Simulation summary

According to r2SCAN+rVV10, Zr4Al5C7 [No. 194] has a photon-energy span of the optically clear window above the lowest-lying plasmon mode of 0.00 eV, a hyperbolic bandwidth of 0.86 eV, a chroma in the L*a*b* color space of 4, a CIE 1976 lightness (L*) of 64, a CIE a* of -2 and a CIE b* of -4.